r2SCAN+rVV10 gives cubic TmNaRb₂Cl₆ in #225 an elastic constant (C11) of 55.6 GPa, an elastic constant (C12) of 10.5 GPa and an elastic constant (C44) of 10.4 GPa. r²SCAN predicts that trigonal W₂Nb in #164 has an elastic constant (C11) of 411 GPa, an elastic constant (C12) of 190 GPa, an elastic constant (C13) of 208 GPa, an elastic constant (C33) of 390 GPa, an elastic constant (C44) of 125 GPa and an elastic constant (C14) of 21.2 GPa.